Computed values

Zr2Ti3Ge4 (P21/c), (010) surface, 6.9 Å film by LDA (remark: doubtful: it includes the strain energy of another functional's geometry) -> surface energy 2.41 J/m2
Bi<sub>2</sub>SnZr<sub>6</sub> (P-62m), (10-10) face, 6.7 Å film by SOGGA (remark: doubtful: it includes the strain energy of another functional's geometry) -> surface energy 1.53 J/m2
ScNi3Ga2 (P63/mmc), (10-10) surface, 3.5 Å film by r²SCAN+rVV10 -> surface energy 2.14 J/m2
Sr<sub>2</sub>SiF<sub>8</sub> (C2/m), (001) face, 8.7 Å film by PET-MAD-S 1.6 (machine-learned potential) -> surface energy 0.61 J/m2
CdCu<sub>2</sub>GeS<sub>3</sub>Te (Cm), (010) face, 4.0 Å film by PET-OMAD-S+D3(BJ) (machine-learned potential) -> surface energy 0.75 J/m2
SmSeO<sub>3</sub>Cl (Pnma), (010) face, 3.6 Å film by PBEsol -> surface energy 0.38 J/m2
Hf<sub>2</sub>Mg<sub>3</sub> (R-3m), (11-20) face, 11.1 Å film by HSE06 (remark: doubtful: it includes the strain energy of another functional's geometry) -> surface energy 1.32 J/m2
PtCaP (P-6m2), (11-20) face, 22.1 Å film by r2SCAN -> surface energy 1.28 J/m2
Cu<sub>3</sub>Ag (R-3m), (11-20) face, 6.6 Å film by AM05 (remark: doubtful: it includes the strain energy of another functional's geometry) -> surface energy 1.62 J/m2
Ca3Zn2Ge4 (C2/m), (010) surface, 6.3 Å film by PET-OMAD-S (machine-learned potential) -> surface energy 0.87 J/m2
SnMg<sub>7</sub> (I4/mmm), (100) face, 8.9 Å film by PBEsol -> surface energy 0.75 J/m2
Hf2WSi2 (P4/mbm), (101) surface, 13.0 Å film by HISS (remark: doubtful: it includes the strain energy of another functional's geometry) -> surface energy 2.88 J/m2
Ti2GeSi3 (Pmm2), (110) surface, 6.7 Å film by PBEsol -> surface energy 1.58 J/m2
Hf3Ti2In3 (P63/mcm), (11-20) surface, 8.2 Å film by PET-OMat-S (machine-learned potential) -> surface energy 1.53 J/m2
AgAu<sub>8</sub>Pd<sub>2</sub> (C2/m), (001) face, 12.3 Å film by HSE06 (remark: doubtful: it includes the strain energy of another functional's geometry) -> surface energy 1.22 J/m2
Pt<sub>2</sub>TiZrSi<sub>2</sub> (R3m), (11-20) face, 8.4 Å film by PET-MAD-S 1.6 (machine-learned potential) -> surface energy 2.10 J/m2
BaTeO4 (P21/c), (001) surface, 6.8 Å film by LAK (remark: doubtful: it includes the strain energy of another functional's geometry) -> surface energy 0.54 J/m2
PdCaAs<sub>2</sub> (Cmcm), (001) face, 6.9 Å film by HSE06 (remark: doubtful: it includes the strain energy of another functional's geometry) -> surface energy 0.54 J/m2
RbNiBr3 (P63/mmc), (10-10) surface, 18.8 Å film by r2SCAN (remark: not the ground state) -> surface energy 0.12 J/m2
Cu<sub>2</sub>RuSc<sub>8</sub> (C2/m), (110) face, 13.4 Å film by optB86b-vdW (remark: doubtful: it includes the strain energy of another functional's geometry) -> surface energy 1.62 J/m2
Co<sub>3</sub>Si (Cmcm), (010) face, 11.0 Å film by r²SCAN+rVV10 (remark: doubtful: it includes the strain energy of another functional's geometry) -> surface energy 2.68 J/m2
AuRh<sub>2</sub>La<sub>2</sub> (Cmmm), (110) face, 11.4 Å film by WC (remark: doubtful: it includes the strain energy of another functional's geometry) -> surface energy 1.21 J/m2
LuHOSe (P21/m), (100) surface, 10.1 Å film by optPBE-vdW (remark: doubtful: it includes the strain energy of another functional's geometry) -> surface energy 0.57 J/m2
Ti<sub>6</sub>N<sub>5</sub> (C2/m), (110) face, 12.8 Å film by PBEsol -> surface energy 2.74 J/m2